orthorhombic indium gallium selenide In3GaSe3 (Pnnm) was studied in r²SCAN, where its cell volume per atom equals 27.3 Å³/atom. MnSnN2 (Pna21) was studied in r²SCAN+rVV10, where its cell volume per atom equals 13.9 Å³/atom.